Computed values

the aqueous cleavage of the Si-O bond of Si(CH3)2(OH)-OSiH3 (a cluster model of a low-k organosilicate) by acid hydrolysis with H3O⁺, 3 further explicit waters, etchant at 1 mol/L, associative path by PBE0-D3(BJ)/SMD//B3LYP-D4 (remark: this method missed its lab check; probably too high, as the hydronium must stay beside the bond) -> largest free energy barrier at 25 °C measured from the reactants or any preceding minimum 103.3 kJ/mol, log10 of the per-bond transition state theory rate in s⁻¹ at 25 °C in 1 M etchant -5.3
surface reaction TaBr₂(ads) + H(ads) → TaBr(ads) + HBr(ads) on N-terminated ε-TaN(10-11) by optB88-vdW//rev-vdW-DF2 (remark: the same calculation in rev-vdW-DF2 missed its lab check; only an estimate, as no saddle converged) -> transition-state energy relative to the separately adsorbed reactants 3.09 eV
O⁺ fragment ion production via e⁻ + SeOBr₂ → SeBr₂ + O⁺ + 2e⁻ in the gas phase by B2GP-PLYP-D3(BJ)//ωB97X-D3(BJ) (remark: not checked against measurements) -> Eth (thermochemical, 0 K) 17.18 eV
NiAl [Pm-3m], vacancy-assisted Ta migration, on the Al sublattice, in a pair with one Al vacancy by PBEsol on r²SCAN geometries (remark: not checked against measurements; an upper bound; activation energies built on it missed their lab check) -> 3D migration barrier 2.10 eV, peak energy of the highest impurity–vacancy exchange step, measured from the most strongly bound impurity–vacancy pair 2.10 eV
Rh(CH₂CHCH₂)₃* dissociation into Rh(CH₂CHCH₂)₂* and CH₂CHCH₂* on Rh(111) with 3.8 preadsorbed NH per nm², supercell area of 1.57 nm² by optB88-vdW//rev-vdW-DF2 (remark: the same calculation in rev-vdW-DF2 missed its lab check on clean surfaces' barriers; only an estimate, as no saddle converged) -> energy barrier for the surface reaction from the adsorbed initial state 0.50 eV
GeMe4 adsorbed on hydroxylated α-Al2O3(0001), with 15.3 bridging OH per nm², coverage 0.73 per nm², intact by r²SCAN+rVV10 -> shortest adsorbate-surface H(ads)···O(surf) contact (non-bonded) 2.37 Å
scandium-doped ZrO₂ in the polar Pca2_1 phase, Sc on 6.25% of cation sites with compensating V_O on 1.56% of O sites, Zr₃₀Sc₂O₆₃ SQS (one configuration), (001) film, in-plane strain +3% biaxial, single domain, long axis labelled 1, polarization axis labelled 3 with its sense taken from the fluorite parent by r²SCAN (remark: not checked against measurements) -> stiffness tensor element c11 106 GPa, stiffness tensor element c22 317 GPa, stiffness tensor element c33 321 GPa, stiffness tensor element c23 91 GPa, stiffness tensor element c13 26 GPa, stiffness tensor element c12 4 GPa
bare W(110) surface, reaction Hf(NEtMe)4 → C12H31HfN4* + H* (by C-H scission; Hf(NEtMe)4 = tetrakis(ethylmethylamido)hafnium) at a full inhibitor layer of ethanol (bound by EtOH → C2H5O* + ½ H2; 6.7 per nm²), 1.48 nm² supercell, gas pressure 10 Pa by transition-state theory on rev-vdW-DF2//r²SCAN+rVV10 (remark: not checked against measurements; an unconfirmed saddle; assumes that the H is carried off; the inhibitors move aside, over an unknown barrier; with estimated vibrations) -> log10 of the site-normalized net reaction rate in s⁻¹ at 150 °C, with competing channels neglected -30.0, log10 of the site-normalized net reaction rate in s⁻¹ at 250 °C, with competing channels neglected -25.6, log10 of the site-normalized net reaction rate in s⁻¹ at 350 °C, with competing channels neglected -22.7
amorphous In-Ga-Zn oxide (In:Ga:Zn = 1:4:1), O atom (bonded to 4 Ga; 2.88 Å from the defect) at an O vacancy holding one H (charge -1; as H on metal; the missing O was bonded to 3 Ga; nearest metals Ga at 1.8 Å, Ga at 2.2 Å, Ga at 2.4 Å, Ga at 2.8 Å and Zn at 3.2 Å) by HSE06 on r²SCAN geometries (remark: such values missed their lab check; a learned potential made the glass; it may ionize in a larger cell; metals trap two of the electrons, and in HSE06 such forms are almost never as stable as charge +1) -> C_Q(¹⁷O) 2.69 MHz
amorphous SiO₂ with a methylated surface, used as a model of SiOCH, having 2.8 Si-CH₃ and 1.4 OH per square nanometer, trichloro(propyl)silane adsorbed, surface cell area 1.45 nm² by transition-state theory on HSE06-D3(BJ)//r²SCAN+rVV10 (remark: not checked against measurements; one patch of a glass that a learned potential made; the slab may have a lower form) -> Arrhenius parameter Ea of molecular desorption at 250 °C 0.70 eV, 150 °C rate constant for desorption as the intact molecule, as log10(k/s⁻¹) 9.1, 250 °C rate constant for desorption as the intact molecule, as log10(k/s⁻¹) 10.7, 350 °C rate constant for desorption as the intact molecule, as log10(k/s⁻¹) 11.7, 450 °C rate constant for desorption as the intact molecule, as log10(k/s⁻¹) 12.5
a vacancy of Sn in free-standing monolayer 1T-SnS2 by r²SCAN+rVV10 (remark: the same atoms are lower as another defect; such values missed their lab check) -> (0/-) defect level above the top of the valence band 1.96 eV, (0/-) defect level below the bottom of the conduction band 0.00 eV, Fermi-level position of the 0/-1 charge-state transition, with the vacuum level as zero -5.16 eV, (2+/0) defect level above the top of the valence band 0.25 eV, (2+/0) defect level below the bottom of the conduction band 1.71 eV, Fermi-level position of the +2/0 charge-state transition, with the vacuum level as zero -6.87 eV
Pt⁺ + O₂CH + 2e⁻ product channel in the electron ionization of gas-phase Pt(O₂CH) by CCSD(T)//ωB97X-D3(BJ) (remark: not checked against measurements; includes a large, rough spin-orbit shift) -> Eth (thermochemical, 0 K) 12.04 eV